r2SCAN+U+rVV10 predicts that Cs4FeSbCl12 (P4/mmm) has a volume per atom of 29.6 A^3/atom. r2SCAN meta-GGA predicts that VMo3Ga2C2 (P3m1) has a volume per atom of 12.9 A^3/atom. r2SCAN meta-GGA gives Ru4InSn6 (I-42m) a volume per atom of 20.9 A^3/atom. r2SCAN+rVV10 predicts that MgHgSe2 (P3m1) has a volume per atom of 24.6 A^3/atom. r2SCAN meta-GGA predicts that TaNbWMn (P4mm) has a volume per atom of 15.6 A^3/atom. r2SCAN meta-GGA predicts that CoNi4Ga5 (P4/mmm) has a volume per atom of 11.9 A^3/atom. r2SCAN meta-GGA gives SrCuNpSe4 (P2_1/m) a volume per atom of 24.7 A^3/atom. r2SCAN+rVV10 gives C17H15ClN2O5 (P-1) a volume per atom of 9.6 A^3/atom. r2SCAN+rVV10 gives La2IrTe (R-3m) a volume per atom of 29.9 A^3/atom. r2SCAN+rVV10 predicts that HgGa2Po4 (I-4) has a volume per atom of 34.5 A^3/atom. r2SCAN+U gives Cr(OH)3 (R-3) a volume per atom of 7.4 A^3/atom. r2SCAN+rVV10 gives Ni2SbSe3 (R-3m) a volume per atom of 19.4 A^3/atom.